| compound | space group | system | method | remark | result |
|---|---|---|---|---|---|
| DyPtPb | F-43m | on the lattice of DyAuPb | PBEsol+U | - | density of states within about 0.2 eV of the Fermi energy 3.275 states/eV per atom; ⟨vF⟩ 0.971 10⁵ m/s; DOS spin polarization near EF -70.20 %; highest spin magnetic moment among all atomic sites 4.883 μB |
| tetragonal CsCd₄Bi₃ | P4/mmm, tetragonal | - | HSE06 | - | density of states within about 0.2 eV of the Fermi energy 0.089 states/eV per atom |
| Sc2AgCu2 | I4/mmm | - | HISS | - | density of states within about 0.2 eV of the Fermi energy 0.324 states/eV per atom |
| monoclinic Ni₂AgCu₅ | C2/m, monoclinic | - | PBEsol | doubtful: the average over energy may be far from the value at the Fermi level itself, and can even change the other way | density of states within about 0.2 eV of the Fermi energy 0.553 states/eV per atom |